ordered CdS0.8Se0.2 in I4/m, no. 87, +2% uniaxial deformation along [001] | HSE06 | energy at which optical absorption first reaches 10 per micrometre 3.144 eV | reflectivity at 589 nm 24.91 % | real part of the complex refractive index at 589 nm 2.993 | extinction coefficient k at 589 nm 0.005 | real part of the complex refractive index at 193 nm 1.658 | extinction coefficient k at 193 nm 1.992
CuBSSe in Cc, +1.6% biaxial strain in the (100) plane | TASK | energy at which optical absorption first reaches 10 per micrometre 3.238 eV | reflectivity at 589 nm 24.08 % | real part of the complex refractive index at 589 nm 2.927 | extinction coefficient k at 589 nm 0.001 | real part of the complex refractive index at 193 nm 2.658 | extinction coefficient k at 193 nm 1.133
Ag5ClF4 in I4/m, no. 87 | r²SCAN | energy at which optical absorption first reaches 10 per micrometre 2.568 eV | reflectivity at 589 nm 16.45 % | real part of the complex refractive index at 589 nm 2.353 | extinction coefficient k at 589 nm 0.150 | real part of the complex refractive index at 193 nm 1.709 | extinction coefficient k at 193 nm 0.720
CLiNO in Pm, no. 6 | evGW0@r2SCAN | energy at which optical absorption first reaches 10 per micrometre 8.368 eV | reflectivity at 589 nm 6.506 % | real part of the complex refractive index at 589 nm 1.685 | extinction coefficient k at 589 nm 0.000 | real part of the complex refractive index at 193 nm 1.916 | extinction coefficient k at 193 nm 0.000
InGaB2As4 in Cm, at 10 GPa | r2SCANh | energy at which optical absorption first reaches 10 per micrometre 2.941 eV | reflectivity at 589 nm 31.05 % | real part of the complex refractive index at 589 nm 3.513 | extinction coefficient k at 589 nm 0.122 | real part of the complex refractive index at 193 nm 2.341 | extinction coefficient k at 193 nm 3.067
delafossite AgAlO2 in R-3m, no. 166, -0.75% uniaxial deformation along [11-20] | HSE06 | energy at which optical absorption first reaches 10 per micrometre 4.220 eV | reflectivity at 589 nm 13.34 % | real part of the complex refractive index at 589 nm 2.151 | extinction coefficient k at 589 nm 0.000 | real part of the complex refractive index at 193 nm 1.838 | extinction coefficient k at 193 nm 1.268
InSe (indium selenide) in Pnnm, no. 58 | TASK | energy at which optical absorption first reaches 10 per micrometre 2.278 eV | reflectivity at 589 nm 33.61 % | real part of the complex refractive index at 589 nm 3.747 | extinction coefficient k at 589 nm 0.202 | real part of the complex refractive index at 193 nm 1.891 | extinction coefficient k at 193 nm 1.861
ScGaCl6 (scandium gallium chloride) in C2, no. 5 | r2SCAN+D3(BJ) | energy at which optical absorption first reaches 10 per micrometre 4.027 eV | reflectivity at 589 nm 10.95 % | real part of the complex refractive index at 589 nm 1.989 | extinction coefficient k at 589 nm 0.000 | real part of the complex refractive index at 193 nm 2.168 | extinction coefficient k at 193 nm 0.721
AgAsCu2S3Se in Cm, no. 8 | r²SCAN | energy at which optical absorption first reaches 10 per micrometre 1.019 eV | reflectivity at 589 nm 27.21 % | real part of the complex refractive index at 589 nm 2.990 | extinction coefficient k at 589 nm 0.715 | real part of the complex refractive index at 193 nm 2.306 | extinction coefficient k at 193 nm 1.285
double perovskite Sr2AlTaO6 in Fm-3m, +1% uniaxial strain along [110] | PBEsol | energy at which optical absorption first reaches 10 per micrometre 4.406 eV | reflectivity at 589 nm 13.79 % | real part of the complex refractive index at 589 nm 2.182 | extinction coefficient k at 589 nm 0.000 | real part of the complex refractive index at 193 nm 2.007 | extinction coefficient k at 193 nm 0.573
BeCu2GeS4 in I-4, no. 82, -1.5% biaxial strain parallel to (001), zero out-of-plane strain | HSE12s | energy at which optical absorption first reaches 10 per micrometre 3.307 eV | reflectivity at 589 nm 21.61 % | real part of the complex refractive index at 589 nm 2.738 | extinction coefficient k at 589 nm 0.000 | real part of the complex refractive index at 193 nm 2.771 | extinction coefficient k at 193 nm 1.079
LaCuS2 (lanthanum copper sulfide) in P6_3/mmc, no. 194 | r²SCAN | energy at which optical absorption first reaches 10 per micrometre 2.881 eV | reflectivity at 589 nm 18.81 % | real part of the complex refractive index at 589 nm 2.532 | extinction coefficient k at 589 nm 0.000 | real part of the complex refractive index at 193 nm 2.038 | extinction coefficient k at 193 nm 1.577
BiNbO4 (bismuth niobium oxide) in Cmcm, no. 63, cell parameters taken from BiVO4 | HSE06 | energy at which optical absorption first reaches 10 per micrometre 4.704 eV | reflectivity at 589 nm 13.63 % | real part of the complex refractive index at 589 nm 2.170 | extinction coefficient k at 589 nm 0.000 | real part of the complex refractive index at 193 nm 2.727 | extinction coefficient k at 193 nm 1.050
CaMgGe (calcium magnesium germanide) in P-62m, no. 189, +1.6% uniaxial deformation along [0001] | SOGGA11 | energy at which optical absorption first reaches 10 per micrometre 1.493 eV | reflectivity at 589 nm 57.70 % | real part of the complex refractive index at 589 nm 4.573 | extinction coefficient k at 589 nm 3.490 | real part of the complex refractive index at 193 nm 0.815 | extinction coefficient k at 193 nm 1.704
LiS2Sb in Pnma, no. 62, P = 3 GPa | r²SCAN | energy at which optical absorption first reaches 10 per micrometre 2.380 eV | reflectivity at 589 nm 31.61 % | real part of the complex refractive index at 589 nm 3.567 | extinction coefficient k at 589 nm 0.068 | real part of the complex refractive index at 193 nm 1.515 | extinction coefficient k at 193 nm 1.785
GeH4 in C2/c, no. 15 | r2SCAN+rVV10 | energy at which optical absorption first reaches 10 per micrometre 3.378 eV | reflectivity at 589 nm 16.08 % | real part of the complex refractive index at 589 nm 2.338 | extinction coefficient k at 589 nm 0.040 | real part of the complex refractive index at 193 nm 1.546 | extinction coefficient k at 193 nm 1.260
tetradymite-type Bi2Se2Te, +3.6% uniaxial deformation along [0001] | HSE06+D3 | energy at which optical absorption first reaches 10 per micrometre 1.891 eV | reflectivity at 589 nm 51.96 % | real part of the complex refractive index at 589 nm 5.831 | extinction coefficient k at 589 nm 1.373 | real part of the complex refractive index at 193 nm 0.928 | extinction coefficient k at 193 nm 1.607
MgZnHfO4 in Cm | PBEsol | energy at which optical absorption first reaches 10 per micrometre 4.646 eV | reflectivity at 589 nm 11.01 % | real part of the complex refractive index at 589 nm 1.993 | extinction coefficient k at 589 nm 0.000 | extinction coefficient k at 193 nm 1.142
La6IrO12 in R-3 | PBEsol (remark: doubtful: two programs disagree under PBEsol) | energy at which optical absorption first reaches 10 per micrometre 1.492 eV | reflectivity at 589 nm 20.43 % | extinction coefficient k at 589 nm 1.051
tetragonal O3SnSr in I4/mcm, no. 140, P = 3 GPa | r2SCAN0 | energy at which optical absorption first reaches 10 per micrometre 5.913 eV | reflectivity at 589 nm 8.524 % | real part of the complex refractive index at 589 nm 1.825 | extinction coefficient k at 589 nm 0.000 | real part of the complex refractive index at 193 nm 2.074 | extinction coefficient k at 193 nm 0.225
INiO6Rb in P312, no. 149, P = 3 GPa | DD-RSH-CAM | energy at which optical absorption first reaches 10 per micrometre 4.948 eV | reflectivity at 589 nm 10.47 % | real part of the complex refractive index at 589 nm 1.956 | extinction coefficient k at 589 nm 0.000 | real part of the complex refractive index at 193 nm 1.418 | extinction coefficient k at 193 nm 1.022
Mg8Si3GeO16 in Pm | HSE06 | energy at which optical absorption first reaches 10 per micrometre 7.181 eV | reflectivity at 589 nm 5.489 % | real part of the complex refractive index at 589 nm 1.612 | extinction coefficient k at 589 nm 0.000 | real part of the complex refractive index at 193 nm 1.809 | extinction coefficient k at 193 nm 0.002
BeHg3SeTe3 in Amm2, no. 38 | r²SCAN | energy at which optical absorption first reaches 10 per micrometre 1.732 eV | reflectivity at 589 nm 37.11 % | real part of the complex refractive index at 589 nm 3.662 | extinction coefficient k at 589 nm 1.248 | real part of the complex refractive index at 193 nm 1.855 | extinction coefficient k at 193 nm 2.045
PbHfS3 (lead hafnium sulfide) in R-3, no. 148 | HSE12 | energy at which optical absorption first reaches 10 per micrometre 2.977 eV | reflectivity at 589 nm 26.22 % | real part of the complex refractive index at 589 nm 3.099 | extinction coefficient k at 589 nm 0.000 | real part of the complex refractive index at 193 nm 1.875 | extinction coefficient k at 193 nm 1.691
AgI6MnSnTl in R3, no. 146 | PBEsol | energy at which optical absorption first reaches 10 per micrometre 1.915 eV | reflectivity at 589 nm 34.05 % | real part of the complex refractive index at 589 nm 3.553 | extinction coefficient k at 589 nm 0.906 | real part of the complex refractive index at 193 nm 1.607 | extinction coefficient k at 193 nm 1.523
PbS in I4/mmm | HSE06 (remark: doubtful) | energy at which optical absorption first reaches 10 per micrometre 1.369 eV | extinction coefficient k at 589 nm 1.015
AgBC4N4 in P-43m, -1.6% biaxial strain in the (001) plane | r2SCAN+rVV10 | energy at which optical absorption first reaches 10 per micrometre 4.654 eV | reflectivity at 589 nm 6.238 % | real part of the complex refractive index at 589 nm 1.666 | extinction coefficient k at 589 nm 0.000 | real part of the complex refractive index at 193 nm 1.607 | extinction coefficient k at 193 nm 0.007
Cl4Si in I-43m, no. 217 | r2SCAN+rVV10 | energy at which optical absorption first reaches 10 per micrometre 6.937 eV | reflectivity at 589 nm 5.964 % | real part of the complex refractive index at 589 nm 1.646 | extinction coefficient k at 589 nm 0.000 | real part of the complex refractive index at 193 nm 2.002 | extinction coefficient k at 193 nm 0.000
ordered W0.75Mo0.25O3 in I4mm, no. 107 | TASK | energy at which optical absorption first reaches 10 per micrometre 2.453 eV | reflectivity at 589 nm 23.19 % | real part of the complex refractive index at 589 nm 2.853 | real part of the complex refractive index at 193 nm 1.277 | extinction coefficient k at 193 nm 1.126
Ag2BiCl4S2Sb in Amm2, no. 38 | DD-r2SCANH | energy at which optical absorption first reaches 10 per micrometre 3.289 eV | reflectivity at 589 nm 21.12 % | real part of the complex refractive index at 589 nm 2.700 | extinction coefficient k at 589 nm 0.014 | real part of the complex refractive index at 193 nm 1.890 | extinction coefficient k at 193 nm 1.841
ordered Mg0.8Hg0.2O in I4/m, no. 87 | PBEsol | energy at which optical absorption first reaches 10 per micrometre 2.746 eV | reflectivity at 589 nm 18.78 % | real part of the complex refractive index at 589 nm 2.521 | extinction coefficient k at 589 nm 0.129 | real part of the complex refractive index at 193 nm 2.112 | extinction coefficient k at 193 nm 0.816
SrBi2O6 (strontium bismuth oxide) in P-31m, no. 162, under uniaxial strain of +3% in the [11-20] direction, other dimensions fixed | MS1 | energy at which optical absorption first reaches 10 per micrometre 2.403 eV | reflectivity at 589 nm 19.21 % | real part of the complex refractive index at 589 nm 2.525 | extinction coefficient k at 589 nm 0.276 | real part of the complex refractive index at 193 nm 2.139 | extinction coefficient k at 193 nm 0.640